Calculated properties

Crystal & Symmetry & Case & Method & Result \\
\hline
WAl & Fd-3m & (110) surface, 8.8 Å film & r²SCAN+rVV10 & electronic density of states near the Fermi level (within about 0.2 eV) 0.559 states/eV per atom \\
Sr2SnO4 & P42/ncm & Sc substituting for Sr, 1 in 8 & r²SCAN & a-axis length 5.783 Å; c-axis length 12.47 Å; avg. dopant–NN distance (7 neighbors) 2.444 Å; volume change per atom 0.104 % \\